* InGaZnO4 (amorphous, low density, 5.53 g/cm³), O atom (bonded to 1 In and 2 Zn at 1.89 to 2.13 Å), quenched sample no. 8, free of defects: r2SCAN with semicore states (remark: such values missed their lab check; a learned potential made the glass; the sign means little, as η is near 1) C_Q(¹⁷O) 4.77 MHz
* a-In–Ga–Zn–O with cation ratio In:Ga:Zn = 5:1:3, O atom (bonded to 4 In; 3.84 Å from the defect) at interstitial H (charge +1; as a hydroxyl; nearest metals In at 2.5 Å, In at 2.7 Å, Zn at 2.8 Å, In at 2.9 Å and In at 3.0 Å): LAK on r2SCAN geometries (remark: such values missed their lab check; a learned potential made the glass) C_Q(¹⁷O) 0.80 MHz